First-principles data

compound; symmetry; system; method; remark; result
dissociative electron attachment to gas-phase SiF2I2 yielding SiFI2⁻ + F; -; -; CCSD(T)//ωB97X-D3(BJ); not checked against measurements; 0 K thermochemical threshold energy 3.38 eV
gaseous Pt(CO)⁺; -; doublet, cation of: carbonylplatinum; ωB97X-D3(BJ); -; Pt–C interatomic distance 1.875 Å
amorphous ternary oxide containing indium and zinc in a mole ratio of 1 to 3; -; "O atom (bonded to 1 In and 3 Zn; 2.81 Å from the defect) at an O vacancy (charge +2; the missing O was bonded to 4 Zn; nearest metals Zn at 2.4 Å, Zn at 2.5 Å, Zn at 2.5 Å, Zn at 2.6 Å and Zn at 2.8 Å)"; HSE06 on r2SCAN geometries; "such values missed their lab check; a learned potential made the glass; the sign means little, as η is near 1"; NQCC C_Q for ¹⁷O 1.60 MHz
bare (110) face of NiAl; -; "surface Ni atom (bonded to 6 Al and 4 Ni, and to Cl of the adsorbate; 0.2 Å below the adsorbate-free surface's top heavy atom; one of 2 alike) beside reacted SOCl2 (split into OS (on Al and Ni) and 2 × Cl (on Al and Ni)), surface coverage 1.08 nm⁻²"; r2SCAN ΔSCF on r2SCAN+rVV10 geometries; "its lab check passed, but had no case like this; other products may be lower"; "Ni 2p3/2 BE (vs. E_F, one-point calibration to experiment) 852.51 eV; XPS chemical shift of Ni 2p3/2 from the substrate component -0.36 eV; initial-state contribution to the substrate-referenced nickel 2p3/2 binding-energy shift -0.40 eV; Ni 2p3/2 final-state shift vs. the substrate line 0.04 eV"
gaseous InOCl; -; name: chlorooxoindium; ωB97X-D3(BJ); -; "In–O interatomic distance 1.821 Å; In–Cl interatomic distance 2.254 Å; ∠Cl–In–O 180 °"
single Au atom on freestanding 1H-WS2 monolayer with an S divacancy formed by removing the top and bottom S atoms of one column; -; -; r2SCAN+rVV10; this method missed its lab check; "binding energy at the most stable site, relative to the free atom (positive = bound) 2.85 eV; saddle-point energy for passing through, measured from the free-atom limit 1.16 eV; E_f at the lowest-energy site (μ_Au = bulk Au) 0.96 eV; energy at the through-sheet saddle point with respect to bulk gold 4.97 eV; energy relative to an adatom on the pristine sheet at its deepest site -1.89 eV; transition-state energy of through-layer migration, adatom on the pristine layer as reference 2.12 eV"
Si0.5Ge0.5(100), with OH on each dimer's Si and H on its Ge, on alternate sides of the row; -; removal of one surface atom as Si(g), 1.23 nm² supercell; rev-vdW-DF2//r2SCAN+rVV10; "not checked against measurements; an upper bound; one random arrangement of the alloy"; energy required for removal at the least strongly held site found, any ligands being taken from the surface 5.86 eV
Cu; Fm-3m; step along [001] on the (110) surface, unreconstructed, one layer high, from the vicinal (430) surface with terraces 8.8 Å wide; LDA on rescaled PBEsol geometries; "rough, as it depends on the slab's thickness; such dipoles came out smaller than the few measured ones"; step dipole per period along the edge (positive values lower the work function) 0.023 D
gas-phase dissociative electron attachment e⁻ + Mo(EtCp)(CO)(NO) → Mo(EtCp)(CO) + NO⁻; -; -; B2GP-PLYP-D3(BJ)//ωB97X-D3(BJ); "not checked against measurements; spin-contaminated"; 0 K thermochemical threshold energy 3.86 eV
a-Al2O3 with chemisorbed Mo(NMe2)3 (OH: 7.2 nm⁻², bound through O, formed from Mo(NMe2)4 + O-H* with HNMe2 released); -; reaction Mo(NMe2)3* + H2 → MoH(NMe2)2* + HNMe2, surface cell area 1.11 nm²; r2SCAN+rVV10; "not checked against measurements; one patch of a glass that a learned potential made; the path was followed in a higher electronic state; the precursor's own reaction is doubtful; the slab has a lower form"; desorption energy of the gaseous by-product 1.56 eV
a-Si2N2O surface with 1.7 NH2 nm⁻², 3.4 OH nm⁻² and 3.4 NH nm⁻²; -; reaction O-H* + RuO4 → O-RuO3(OH)*, surface cell area 1.18 nm²; r2SCAN+rVV10; "not checked against measurements; its edge-sharing tetrahedra may be unusually reactive; one patch of a glass that a learned potential made; the slab has a lower form"; reaction energy before product desorption, relative to the separated reactants 0.10 eV
amorphous multicomponent oxide with In, Ga and Zn cations in a mole ratio of 1:3:6; -; "Ga atom (bonded to 4 O; 3.43 Å from the defect) at interstitial H (charge +1; as a hydroxyl; nearest metals Zn at 2.5 Å, Zn at 2.7 Å, In at 2.7 Å, Zn at 2.7 Å and Ga at 2.8 Å)"; LAK on r2SCAN geometries; "such values missed their lab check; a learned potential made the glass; includes a lasting rearrangement of the glass"; ⁷¹Ga NMR quadrupolar coupling parameter C_Q 20.7 MHz
electron-impact dissociative attachment of NHBr gas forming NBr and H⁻; -; -; B2GP-PLYP-D3(BJ)//ωB97X-D3(BJ); not checked against measurements; 0 K thermochemical threshold energy 2.83 eV
reaction Ti(N(CH3)2)2Cl* → Ti(N(CH3)2)Cl* + N(CH3)2* on Al-terminated Al3Ti(110); -; -; RPBE//rev-vdW-DF2; "this method puts whole depositions too far uphill; the program warned about an electronic state"; reaction energy at infinite separation of the adsorbed species -0.05 eV
a-InGaZnO4 model prepared by cooling at 3 K/ps; -; "O atom (bonded to 1 In, 1 Ga and 1 Zn; 2.46 Å from the defect) at an O vacancy holding two H (charge +2; as one H on metal and a hydroxyl; the missing O was bonded to 1 In, 1 Ga and 1 Zn; nearest metals In at 2.0 Å, Ga at 2.0 Å, Zn at 2.5 Å, Zn at 2.9 Å and Ga at 2.9 Å)"; LAK on r2SCAN geometries; "such values missed their lab check; a learned potential made the glass"; NQCC C_Q for ¹⁷O 3.71 MHz
isolated Cr⁰–Y⁰ atom pair; -; lowest state found, referenced to the free atoms; scalar-relativistic Hartree-Fock; not checked against measurements; "E_int at R = 0.25 Å 9702.9 eV; E_int at R = 0.3 Å 6440.1 eV; E_int at R = 0.35 Å 4324.4 eV; E_int at R = 0.4 Å 2977.5 eV; E_int at R = 0.45 Å 2134.6 eV; E_int at R = 0.5 Å 1573.6 eV"
the aqueous cleavage of the Si-N bond of SiH(OH)2-NHSiH3 (a cluster model of silicon nitride) by F⁻; -; 3 further explicit waters, etchant at 1 mol/L, an alternative to the lowest path found, associative path; r2SCAN-D4/SMD//B3LYP-D4; "this method missed its lab check; ωB97M-V's Si-N barriers are far below those from measured etch rates"; free energy of activation ΔG_act (25 °C, max. rise from reactants or any prior minimum) 55.1 kJ/mol
unimolecular decomposition of SnI2(g) to SnI(g) and I(g); -; -; r2SCAN-D4//ωB97X-D3(BJ); not checked against measurements; BDE at 0 K 2.67 eV
Ta2B; I4/mcm; crystal structure from r2SCAN; r2SCAN + Boltzmann transport with a constant mean free path; "not checked against measurements; the lattice has imaginary phonons at 295 K in one or more functionals"; "transverse orbital magnetoresistance Δρ/ρ at Bλ = 100 T nm (averaged over three axes) 1.1 %; transverse orbital magnetoresistance Δρ/ρ at Bλ = 1000 T nm (averaged over three axes) 30 %; longitudinal Lorentz-force magnetoresistance Δρ/ρ_0 (three-axis mean, B × mean free path = 100 T nm) 0.86 %; longitudinal Lorentz-force magnetoresistance Δρ/ρ_0 (three-axis mean, B × mean free path = 1000 T nm) 23 %"
van der Waals heterostructure of monolayer WS2 on polar monolayer Ga2S3 (α-In2Se3 structure); -; 2×2/√3×√3 interface, twist θ = 30°, polar sheet strained to commensurability, its P toward WS2, contact on its CN = 4 side; HSE06 on r2SCAN+rVV10 geometries; not checked against measurements; "valence-band offset ΔE_v (WS2 minus polar layer) -0.058 eV; valence band maximum of WS2 relative to the vacuum level below the polar layer -7.675 eV; conduction band offset ΔE_c (WS2 minus polar layer) -0.368 eV; WS2 CBM referenced to the vacuum level on the polar-layer side -5.361 eV"
gaseous triethylborane (BEt3); -; B atom (bonded to 3 C), isolated molecule; RPBE ΔSCF on r2SCAN+rVV10 geometries; -; "B 1s core ionization energy (vacuum-level reference, calibrated using one measured peak) 195.56 eV; XPS chemical shift of B 1s vs. B bonded to 3 Cl in BCl3(g) -4.42 eV"
O-vacancy defect near the interface of an amorphous HfO2 film on amorphous InGaZn4O7; -; mixed Ga/Zn coordination (1 Ga, 3 Zn), 2.7 Å inside a-InGaZn4O7 from interface 1; HSE06; "one site in one model; this method missed its lab check"; A_iso(67Zn) of the atom with the highest spin population, q = +1 259.7 MHz
gaseous methanol (MeOH); -; C atom (bonded to 3 H and O), isolated-molecule calculation; r2SCAN on r2SCAN+rVV10 geometries; -; "atoms-in-molecules (AIM) charge on C in the ground state 0.50 e; Bader charge of C with the core hole (hole charge included) -0.57 e"
hydroxylated anatase TiO2(001), with 4.7 terminal OH per nm², after replacing 3.1 OH per nm² by Cl; -; 1.28 nm² cell; RPBE//r2SCAN+rVV10; -; shift of the vacuum level from the unmodified surface, relative to the potential deep in the slab 0.68 eV
amorphous Ga-Zn oxide (Ga:Zn = 2:1); -; O atom (bonded to 1 Ga and 2 Zn at 1.80 to 1.93 Å) (the highest in coupling of 3 such), defect-free, quenched sample 2; r2SCAN with semicore states; "such values missed their lab check; a learned potential made the glass"; NQCC C_Q for ¹⁷O 5.85 MHz
intermediate in the aqueous cleavage of the Si-O bond of Si(OSiH3)(OH)2-OSiH3 (a cluster model of SiO2) by HO2⁻ (keeping its O-O bond); -; "3 further explicit waters, etchant at 1 mol/L, associative path; at this point: adduct"; ωB97M-V/SMD//B3LYP-D4; -; "WBI of the Si–O bond to the leaving group 0.56; IAO atomic charge at the Si centre 1.85 e; IAO-derived partial atomic charge on the O being displaced -1.03 e"
the Ca adatom on Ca/Si-terminated CrB-type CaSi(001); -; ideal cut; r2SCAN + transition-state theory with r2SCAN vibrations; "this method missed its lab check on pure metals' adatoms; uses lower magnetic states in which it wasn't relaxed; this ideal face wouldn't be stable in equilibrium"; "decimal logarithm of the defect diffusivity in cm²/s for surface migration across [100] at 300 °C -9.7; base-10 logarithm of the surface mass-transport coefficient δD in cm³ s⁻¹ across [100] at 100 °C, stoichiometric material -29.1; base-10 logarithm of the surface mass-transport coefficient δD in cm³ s⁻¹ across [100] at 300 °C, stoichiometric material -22.4; base-10 logarithm of the surface mass-transport coefficient δD in cm³ s⁻¹ across [100] at 400 °C, stoichiometric material -20.6"
single As-for-Ti substitution 0.6 Å deep in the Si/Ti-terminated C54-TiSi2(131) slab; -; axis convention a < b < c, As relaxes away from the substitutional site; rev-vdW-DF2; metastable, as the impurity lies lower away from the site; "vertical position of As above the clean surface's outermost atoms 1.22 Å; displacement Δr of As from its nominal lattice site 2.00 Å; r(As–nearest Si) 2.43 Å; r(As–nearest Ti) 2.60 Å; partial charge on As from Bader analysis -0.54 e; maximum atomic displacement d_max in the host 0.42 Å"
wurtzite Al0.75Sc0.25N carrying Mg on the cation sublattice at 2.08% site occupancy and O on the anion sublattice at 2.08% site occupancy; -; stress-free, Al35Sc12MgN47O SQS supercell, one configuration, monodomain; LDA; not checked against measurements; "C11 321 GPa; C12 154 GPa; C13 136 GPa; C33 223 GPa; C44 101 GPa"
amorphous multicomponent oxide with In, Ga and Zn cations in a mole ratio of 2:1:2; -; "O atom (of a hydroxyl; neighbours Zn at 2.09 Å (which has 4 O), In at 2.19 Å (6 O), In at 2.20 Å (6 O); H at 0.998 Å; 1.0 Å from the defect) at interstitial H (charge +1; as a hydroxyl; nearest metals In at 2.6 Å, Zn at 2.7 Å, In at 2.7 Å, In at 2.7 Å and In at 2.8 Å)"; r2SCAN with half a core hole; "such values missed their lab check; a learned potential made the glass"; "O K-edge XAS onset shift vs. the same atom in the defect-free structure 2.46 eV; O K-edge XAS centroid shift vs. the same atom in the defect-free structure 1.78 eV"
the reaction TiF4* + AlCl2* → AlCl2F* + TiF3* on Al-terminated γ-TiAl(110); -; -; rev-vdW-DF2; this method puts whole depositions too far uphill; reaction energy at infinite separation of the adsorbed species 0.47 eV
gas-phase dissociative ionization e⁻ + SiMe2(iBu) → SiMe(iBu) + CH3⁺ + 2 e⁻; -; -; PBE0-D3(BJ)//ωB97X-D3(BJ); not checked against measurements; 0 K thermochemical threshold energy 12.80 eV